At the DFT-r2SCAN level, In substituting for Zn in Y2Ni3ZnGe4 in P-4m2 (1 in 4) shows a density of states within about 0.4 eV of the Fermi level of 0.372 states/eV per atom.

According to DFT-r2SCAN, molybdenum at the niobium position (6-fold site) in tetragonal Nb₃B₂ in P4/mbm (1 in 18) has a lattice constant a of 6.195 Å, a lattice constant c of 3.285 Å, a mean distance from the doped site to its 6 nearest neighbours of 2.452 Å and a change in volume per atom of -0.616 %.

At the DD-PBE0 level, palladium at the germanium position in tetragonal Zr₃GeO₈ in I-42m (1 in 4) shows a computed widest gap near the Fermi level of 3.431 eV and a computed gap between filled and empty levels of 3.431 eV.

According to DFT-r2SCAN, orthorhombic MnFeGe in Cmcm (remark: doubtful) has a volume of 13.1 Å³/atom.

At the r2SCAN+rVV10+SOC level, TiGeTe4 in Cmc21 (remark: doubtful: the gap is so narrow that the bands may be inverted) shows a hole mass (harmonic mean over directions) of 0.360 m_e.

At the DFT-PBEsol level, RhCu2Al3 in P-3m1 shows a density of states within about 0.2 eV of the Fermi level of 0.227 states/eV per atom, a shear modulus (Hill average) of 64.95 GPa, a Young's modulus (Hill average) of 171.4 GPa, an elastic constant C11 of 276.0 GPa, an elastic constant C12 of 119.0 GPa and an elastic constant C13 of 81.77 GPa.

At the DFT-HSE06 level, orthorhombic ordered Ba₀.₅Sr₀.₅LaVO₄ in Amm2 (remark: doubtful: it includes the strain energy of another functional's geometry) shows a formation energy of -3.07 eV/atom.

At the DFT-HSE06 level, the (100) surface of ZrTiSn in P4/nmm (9.9 Å film) shows a work function of 3.95 eV.

According to GAM, platinum at the copper position in monoclinic RuNi₂Cu in Cm (1 in 9) has a density of states within about 0.4 eV of the Fermi level of 1.328 states/eV per atom, a spin polarisation near the Fermi level of -32.73 % and a largest spin moment on one atom of 0.720 μB.

At the rev-vdW-DF2 level, antimony at the arsenic position in orthorhombic ordered InP₀.₇₅As₀.₂₅ in Pmm2 (1 in 4) (remark: doubtful: it includes the strain energy of another functional's geometry) shows a substitution energy of 0.47 eV.

At the DFT-HSE06 level, the (110) surface of orthorhombic Ag₂Cu₃Al₈ in Cmmm (6.8 Å film) shows a work function of 4.43 eV.

At the DFT (LDA) level, Y4PtCu3 in Pmm2 shows a density of states within about 0.4 eV of the Fermi level of 0.778 states/eV per atom.

According to DFT-r2SCAN, a neutral Sn-on-Zn antisite (site 1 of 2) in Zn2SnSiN4 in I-4 (40-atom cell) has a mean outward shift of the defect site's first shell of neighbours of 0.141 Å and a largest shift of a host atom of 0.146 Å.

According to PET-OMat-S (machine-learned potential), monoclinic Pd₄Pt₂CoAl₂ in Cm has a transverse speed of sound in a polycrystal of 2.074 km/s and an elastic Debye temperature of 285.0 K.

At the r2SCAN+SOC level, the (11-20) surface of rhombohedral Ba₆IrPt in R-3 (7.6 Å film) shows a density of states within about 0.2 eV of the Fermi level of 1.000 states/eV per atom.

At the DFT (LDA) level, the (001) surface of AgZn4 in C2/m (11.6 Å film) shows a density of states within about 0.2 eV of the Fermi level of 0.261 states/eV per atom.

According to optPBE-vdW, tetragonal SrLa₅In₄ in P4/mmm has a density of states within about 0.4 eV of the Fermi level of 1.127 states/eV per atom.

At the DFT-r2SCAN level, a neutral lanthanum vacancy defect in trigonal BaLaAl₂Ge₂ in P-3m1 (54-atom cell) shows a density of states within about 0.4 eV of the Fermi level of 0.433 states/eV per atom.

At the DFT-r2SCAN level, a neutral N vacancy (next to 3 Al and 1 In) in InAl3N4 in Amm2 (32-atom cell, from the pure elements) shows a formation energy of 4.30 eV.

At the DFT-r2SCAN level, aluminum at the scandium position (6-fold site) in rhombohedral Sc₇Cl₁₂ in R-3 (1 in 14) shows a substitution energy of 3.23 eV.

According to HISS+SOC, the (11-20) surface of rhombohedral ordered Cd₀.₂Zn₀.₈Se₀.₈Te₀.₂ in R3m (4.1 Å film) has an ionization energy of 6.56 eV.

According to HISS, the (110) surface of tetragonal NiCu₃ in P4/mmm (7.1 Å film) (remark: doubtful: it includes the strain energy of another functional's geometry) has a surface energy of 1.61 J/m2.

According to DFT-HSE06, sulfur at the oxygen position (next to 1 Ge) in melilite-type Ba₂MgGe₂O₇ (1 in 14) has a substitution energy of 2.33 eV.

According to DFT-HSE06, a neutral antimony vacancy defect (site 3 of 3) in triclinic In₅GaSb₆ in P1 (36-atom cell, from the pure elements) (remark: doubtful: it includes the strain energy of another functional's geometry) has a formation energy of 2.96 eV.